compound & case & functional & core-level Pt 4f7/2 binding energy (from the Fermi level, calibrated to one measured line) [eV] & core-level Pt 4f7/2 binding-energy shift (relative to the substrate's own line) [eV] \\
\hline
adsorbate-free Pt(111) & surface Pt atom (bonded to 9 Pt, and to N of the adsorbate; 0.1 Å above the adsorbate-free surface's top heavy atom; one of 3 alike) beside adsorbed atomic N, surface coverage 0.94 nm⁻² & RPBE ΔSCF on r²SCAN+rVV10 geometries & 71.46 & 0.40 \\